Task: estimate the DFT-r2SCAN result for Ca10(O2)(PO4)6 (P-3, #147).
Answer: P-site Vzz 0.52 ×10²¹ V/m² and EFG asymmetry parameter η at the P site 0.49

Q: What does r2SCAN+U+rVV10 give for MnInBr2Cl (P21/m)?
A: The Mn-site Vzz is 0.85 ×10²¹ V/m², the EFG asymmetry parameter η at the Mn site is 0.53, the Mn quadrupolar coupling magnitude is 6.80 MHz, the highest Mn NQR frequency is 1.95 MHz, the In-site Vzz is -3.21 ×10²¹ V/m² and the EFG asymmetry parameter η at the In site is 0.30.